Simulation summary

With RPBE on r2SCAN+rVV10 geometries, we obtain for a zero-bias (short-circuit) capacitor with Mo(110) contacts on both faces of a P42/nmc ZrO2(100) layer (8 cation planes thick, clamped to the polar phase's lattice, pseudocubic indices, fourfold axis in the plane along the polar phase's long axis, bcc Mo strained to fit the film, abrupt single-domain model) (remark: not checked against measurements) a ΔE vs. the same capacitor with a polar film of 51 meV per formula unit and a part of the energy relative to the polar capacitor that comes from the two interfaces and the field of 0.08 J/m².
With r2SCAN+rVV10, we obtain for a zero-bias (short-circuit) capacitor with Mo(110) contacts on both faces of a P42/nmc HfO2(100) layer (8 cation planes thick, clamped to the polar phase's lattice, pseudocubic indices, fourfold axis in the plane along the polar phase's long axis, bcc Mo strained to fit the film, abrupt single-domain model) (remark: not checked against measurements) a ΔE vs. the same capacitor with a polar film of 76 meV per formula unit and a part of the energy relative to the polar capacitor that comes from the two interfaces and the field of -0.14 J/m².
Calculations on a short-circuited metal-insulator-metal stack of W(110), monoclinic P21/c HfO2(001) and W(110) (8 cation planes thick, clamped to the polar phase's lattice, twofold axis a along the polar phase's long axis, bcc W strained to fit the film, abrupt single-domain model) with LDA on r2SCAN+rVV10 geometries (remark: not checked against measurements) yield a ΔE vs. the same capacitor with a polar film of 0 meV per formula unit and a part of the energy relative to the polar capacitor that comes from the two interfaces and the field of 0.44 J/m².